B2GP-PLYP-D3(BJ)//ωB97X-D3(BJ) predicts that the gas-phase ion-pair formation e⁻ + Pt(CO)3(NH3) → Pt(CO)2(NH3)⁻ (as loosely held pieces) + CO⁺ + e⁻ (remark: not checked against measurements) has a thermodynamic threshold energy at 0 K of 14.18 eV.